{"compound": "In0.5Ga0.5As0.9375Sb0.0625/Al0.5625Ga0.4375As0.5Sb0.5, (001) orientation, at the in-plane lattice constant of InP", "method": "HSE06+SOC", "electron barrier from the first layer into the second [eV]": 1.03, "hole barrier from the first layer into the second [eV]": -0.0636, "theoretical first layer's gap [eV]": 0.562, "theoretical second layer's gap [eV]": 1.53}
{"compound": "In0.25Al0.75As0.375P0.625/Zn0.25Cd0.625Mg0.125S, (110) orientation, at the in-plane lattice constant of GaAs", "method": "HSE06+SOC", "remark": "this method failed a lab check: barrier for electrons", "electron barrier from the first layer into the second [eV]": -0.540}
{"compound": "AlGaN (Al content 62.5%)/AlN, (10−10) orientation, at the in-plane lattice constant of Al0.5625Ga0.4375N", "method": "HSE06+SOC", "electron barrier from the first layer into the second [eV]": 0.533, "theoretical first layer's gap [eV]": 4.60, "theoretical second layer's gap [eV]": 5.50}
{"compound": "ZnCdSe (Zn content 43.75%)/Zn0.1875Cd0.1875Mg0.625S0.125Se0.875, (001) orientation, at the in-plane lattice constant of InP", "method": "HSE06+SOC", "electron barrier from the first layer into the second [eV]": 0.634, "hole barrier from the first layer into the second [eV]": 0.520, "theoretical first layer's gap [eV]": 1.68, "theoretical second layer's gap [eV]": 2.84}
{"compound": "ZnSe/AlP, (110) orientation, at the in-plane lattice constant of GaAs0.33P0.67", "method": "HSE06+SOC", "remark": "this method failed a lab check: barrier for electrons", "electron barrier from the first layer into the second [eV]": -0.282}
{"compound": "β-Al0.75In0.25GaO3/β-Al1.5In0.5O3 on β-Al0.75In0.25GaO3(−201)", "method": "a dielectric-dependent hybrid+SOC", "electron barrier from the first layer into the second [eV]": 0.493, "theoretical first layer's gap [eV]": 5.52, "theoretical second layer's gap [eV]": 6.11}
{"compound": "AlGaN (Al content 18.75%)/AlGaN (Al content 75%), (0001) orientation, at the in-plane lattice constant of Al0.75Ga0.25N", "method": "HSE06+SOC", "electron barrier from the first layer into the second [eV]": 0.729, "theoretical first layer's gap [eV]": 3.68, "theoretical second layer's gap [eV]": 4.92}
{"compound": "Al0.25Ga0.75N/AlN on GaN(0001)", "method": "HSE06+SOC", "electron barrier from the first layer into the second [eV]": 1.10, "theoretical first layer's gap [eV]": 3.68, "theoretical second layer's gap [eV]": 5.08}
{"compound": "InAs/Al0.25Ga0.75As0.0625Sb0.9375, (001) orientation, at the in-plane lattice constant of InP", "method": "HSE06+SOC", "electron barrier from the first layer into the second [eV]": 1.09, "hole barrier from the first layer into the second [eV]": -0.555, "theoretical first layer's gap [eV]": 0.319, "theoretical second layer's gap [eV]": 0.857}
{"compound": "GaPSb (Sb content 68.75%)/HgCdS (Hg content 31.25%), (110) orientation, at the in-plane lattice constant of InP", "method": "HSE06+SOC", "remark": "this method failed a lab check: barrier for electrons", "electron barrier from the first layer into the second [eV]": -0.876}
{"compound": "In0.5Ga0.5As/Al0.5Ga0.5As on AlAs(110)", "method": "HSE06+SOC", "electron barrier from the first layer into the second [eV]": 0.677, "hole barrier from the first layer into the second [eV]": 0.502, "theoretical first layer's gap [eV]": 0.779, "theoretical second layer's gap [eV]": 1.96}
{"compound": "In0.5625Ga0.4375As0.9375P0.0625/InAlAs (In content 25%), (001) orientation, at the in-plane lattice constant of InP", "method": "HSE06+SOC", "electron barrier from the first layer into the second [eV]": 0.802, "hole barrier from the first layer into the second [eV]": 0.292, "theoretical first layer's gap [eV]": 0.659, "theoretical second layer's gap [eV]": 1.75}